Crystal; System; Functional; Shortest W–Rh interatomic distance involving the solute [Å]; Shortest W–Al interatomic distance involving the solute [Å]; QTAIM charge of the W solute [e]; Hirshfeld magnetic moment on the W solute atom [Bohr magnetons]; Tungsten solute atomic volume from Voronoi analysis [Å3]
tungsten atom replacing aluminum at the Σ3 [1-10](112) symmetric tilt grain boundary in RhAl of CsCl type; most stable site, one solute atom per 0.87 nm²; r2SCAN; 2.52; 3.04; 1.00; 0.00; 14.0